First-principles data

| compound | symmetry | theory | remark | formation energy [eV/atom] |
|---|---|---|---|---|
| LaNi$_{12}$B$_{6}$ | #166 | HSE06 | - | -0.3 |
| TiTaO$_{4}$ | #14 | MACE-MPA-0 (machine-learned potential) | - | -3.0 |
| Zr$_{2}$Sn | #194 | LAK | doubtful: it includes the strain energy of another functional's geometry | -0.4 |
| monoclinic CAsF₅N₂OS₂ | P2₁/c | rVV10 | - | -1.1 |
| Zn$_{4}$SiGeO$_{8}$ | #12 | r²SCAN | - | -2.0 |
| PbSn$_{5}$Se$_{6}$ | #12 | WC | - | -0.5 |
| Hf$_{3}$ZrS$_{7}$Se | #156 | PET-OMat-S+D3(BJ) (machine-learned potential) | - | -1.7 |
| Fe2Pt5Zn | I4/mmm | optPBE-vdW | doubtful: it includes the strain energy of another functional's geometry | -0.3 |
| MgTiCl$_{6}$ | #147 | MS2 | doubtful: it includes the strain energy of another functional's geometry | -1.7 |
| HfTaAl | P63/mmc | r²SCAN | - | -0.3 |
| CaMg$_{2}$S$_{3}$ | #12 | optB88-vdW | doubtful: it includes the strain energy of another functional's geometry | -1.9 |
| ZrFeGa5 | P4/mmm | SOGGA | - | -0.5 |
| Mg2Pb5S5Se2 | Cm | r²SCAN | - | -0.9 |
| BaAg$_{2}$GeSSe$_{3}$ | #8 | LDA | doubtful: it includes the strain energy of another functional's geometry | -0.7 |
| CaPdAu | Imma | GGA-PBEsol | - | -0.7 |
| Co$_{2}$RhAl | #123 | GGA-PBEsol | - | -0.3 |